Simulation summary

r²SCAN run on (0 0 1) Sr4ZrTi3O12 surface (P4/mmm), outermost layer SrO, subsurface TiO2, SrO, TiO2, SrO and TiO2, from the bulk band edges finished: CBM depth below vacuum = 1.57 eV
HSE06 run on (1 0 0) TaVO5 surface (P21/c), outermost layer O, subsurface V and O, from the bulk band edges finished: CBM depth below vacuum = 5.93 eV
r²SCAN run on (0001) CaTiTeO6 surface (P312), outermost layer half a layer of Ca, subsurface 3 O, from the bulk band edges finished: CBM depth below vacuum = 2.63 eV
HSE06 run on (1 1 0) Y2MoO6 surface (P42/mnm), outermost layer O, subsurface 2 O, from the bulk band edges finished: CBM depth below vacuum = 4.29 eV
r²SCAN run on LaCO (C2/m), (010) surface, ending in LaCO over LaCO, from the bulk band edges finished: CBM depth below vacuum = 1.65 eV
HSE06 run on (1 0 1) tetragonal BaMoO4 surface, outermost layer Ba, subsurface O, from the bulk band edges finished: CBM depth below vacuum = 1.08 eV
HSE06 run on (11-20) SrBiO3 surface (R3), outermost layer 2 O, subsurface O, from the bulk band edges finished: CBM depth below vacuum = 3.01 eV
HSE06 run on (0 0 1) Ag2CdSiSe3S surface (Cm), outermost layer half a layer of Ag, subsurface 2 Se, from the bulk band edges finished: CBM depth below vacuum = 3.78 eV